compound & symmetry & functional & remark & energy of mixing from B5N3P2 and B5N3As2 in the Cm structure [meV/atom] \\
\hline
B5N3AsP & Amm2 & DFT (r2SCAN) & doubtful: the cell and its end members may not have kept one structure & 16.24 \\